Simulation summary

Ge2Te3 (P-31m) | derived from r2SCAN and from the RPA on formation and cohesion (on r2SCAN's orbitals) | ΔEf(RPA) − ΔEf(DFT): 0.042 eV per atom